Calculated properties

Ta_Al substitution in the TaN(001)/amorphous Al$_2$O$_3$/TaN(001) sandwich containing 4.8 extra O per nm², distance 2.4 Å to the electrode's outermost atomic plane, interface 1, bonds to 4 O, 8.0×10¹³ cm⁻² by DFT (PBEsol) (remark: one site in one model) => defect-induced gain in Bader electrons of the electrode 0.87, net Bader charge of the Ta atom 2.78 e
reaction CCCCC* → CCCC* + C* on Si-terminated C54-TiSi$_2$(111) by harmonic transition-state theory on RPBE//rev-vdW-DF2 (remark: the surface itself rearranges; the barrier may be too low, as DFT didn't follow the whole path) => log₁₀ of the forward rate constant k$_f$ (s⁻¹) at 200 °C -2.5, log₁₀ of the forward rate constant k$_f$ (s⁻¹) at 300 °C 0.2, log₁₀ of the forward rate constant k$_f$ (s⁻¹) at 400 °C 2.2, log10(k$_{rev}$/s⁻¹) at 300 °C, per site at unit coverages 3.8
wurtzite Al0.67Sc0.33N with Gd on 4.17% of the cation sites, stress-free, one quasi-random Al30Sc16Gd2N48 cell, uniform polarization reversal through the layered hexagonal structure by r2SCAN meta-GGA (remark: the same calculation in r2SCAN+rVV10 missed its lab check; real films switch at far lower fields) => intrinsic coercive field from max. dE/dP along the path, forward switching 13.9 MV/cm, E$_c$ (intrinsic, max. path slope, backward) 14.9 MV/cm
amorphous SiO2 with 4.1 OH per nm², MoO2Br2 adsorbed on a full inhibitor layer of bis(dimethylamino)dimethylsilane (bound by SiMe2(NMe2)2 + H* → SiC4H12N* + C2H7N; 2.1 per nm²), less one molecule per cell,, 1.45 nm² cell by transition-state theory on rev-vdW-DF2//r2SCAN+rVV10 (remark: not checked against measurements; one patch of a glass that a learned potential made; the reference layer relaxed to a lower form; the slab has a lower form; with estimated vibrations) => log10(k$_{des}$/s⁻¹) for molecular desorption at 250 °C 12.0